Simulation summary

CdMg2Sr (Fm-3m, #225) by DFT-PBEsol -> magnetic moment 0.00 μB per atom
cesium metaarsenite (CsAsO2) (P2_12_12_1, #19) by r2SCAN+rVV10 -> magnetic moment 0.00 μB per atom